Computed values

formula	case	theory	remark	enthalpy at 298 K relative to the separated reactants [kJ/mol]
entrance-channel complex for gas-phase formation of Mo(SiCl3)Cl4 from MoCl5 and SiCl2 by insertion	doublet state	ωB97M-V//ωB97X-D3(BJ)	not checked against measurements	-44.9
intermediate in the gas-phase exchange of ligands between HfI4 and Al(CH3)2Cl to give HfClI3 and Al(CH3)2I	singlet spin state, old bonds retained alongside the new	PBE0-D3(BJ)//ωB97X-D3(BJ)	not checked against measurements	-77.9
gas-phase adduct of Ni(PF3)3 with SiH2Cl2 preceding oxidative addition to form NiH(SiHCl2)(PF3)3	2S+1 = 1	r2SCAN-D4//ωB97X-D3(BJ) (ωB97X-V for some structures)	not checked against measurements	-57.0
entrance-channel complex of the gas-phase TaBr5 + CH3OH → Ta(CH3O)Br4 + HBr protolysis	2S+1 = 1	ωB97M-V//ωB97X-D3(BJ)	not checked against measurements	-87.0
entrance-channel complex for gas-phase formation of CH3SiH2SiCl(CH3)CH3 from SiCl(CH3)3 and SiH2 by insertion	2S+1 = 1	PBE0-D3(BJ)//ωB97X-D3(BJ)	not checked against measurements	-56.6
the reactant complex of the gas-phase ligand exchange WCl6 + AlI3 → WCl5I + AlClI2	singlet	ωB97M-V//ωB97X-D3(BJ)	not checked against measurements	-46.7
gas-phase adduct of PtCl2(CO) with Si2H6 preceding oxidative addition to form Pt(SiH3)2Cl2(CO)	2S+1 = 1	PBE0-D3(BJ)//ωB97X-D3(BJ)	not checked against measurements	-141.4
reactant complex of the gas-phase oxidative addition Ir(C2H4)(acac) + H2O → IrH(C2H4)(acac)(OH)	singlet; acac: acetylacetonate	PBE0-D3(BJ)//ωB97X-D3(BJ)	not checked against measurements	-108.9
gas-phase RuOF4 + CH3 abstraction product complex before separation into RuOF3 and CH3F	doublet state	r2SCAN-D4//ωB97X-D3(BJ)	not checked against measurements	-174.1
product complex of the gas-phase protolysis Ru(EtCp)(dmpd) + N2H4 → Ru(NH2NH)(EtCp) + Hdmpd	singlet; Hdmpd: 2,4-dimethyl-1,3-pentadiene, dmpd: 2,4-dimethylpentadienyl	ωB97M-V//ωB97X-D3(BJ)	not checked against measurements	44.9
reactant complex of the gas-phase reaction MoH2Cp2 + HOSiH2OSiH2OH → MoH(OSiH2OSiH2OH)Cp2 + H2	singlet; path: proton relay through the neighboring OH; second reactant: a molecular model of a pair of neighbouring silanols; surface modeled: silica	PW6B95-D3(BJ)//ωB97X-D3(BJ)	not checked against measurements	-59.1
entrance-channel complex of the gas-phase Nb(CH3)3Cl2 + HCl → Nb(CH3)2Cl3 + CH4 protolysis	2S+1 = 1	PBE0-D3(BJ)//ωB97X-D3(BJ)	not checked against measurements	-13.1
reactant complex (RC) of HF(g) + cyclo[NHSiH2NHSiH2](g) → NH2SiH2NHSiH2F(g)	singlet; second reactant: a molecular model of a silazane ring of two Si; surface modeled: silicon nitride	PW6B95-D3(BJ)//ωB97X-D3(BJ)	not checked against measurements; a structure keeps a stray imaginary mode	-29.6
the reactant complex of the gas-phase insertion CuCl + SiH2 → Cu(SiH2Cl)	singlet	PW6B95-D3(BJ)//ωB97X-D3(BJ)	not checked against measurements	-186.1
entrance-channel complex of the gas-phase InCl3 + SiH2Cl2 → InHCl2 + SiHCl3 exchange reaction	2S+1 = 1	ωB97M-V//ωB97X-D3(BJ)	not checked against measurements	-35.3
intermediate of the gas-phase ligand exchange Rh(C2H4)2(acac) + Al(CH3)3 → Rh(C2H4)2(CH3) + Al(acac)(CH3)2	singlet, with both the old and the new bonds; acac: acetylacetonate	PBE0-D3(BJ)//ωB97X-D3(BJ)	not checked against measurements	-68.4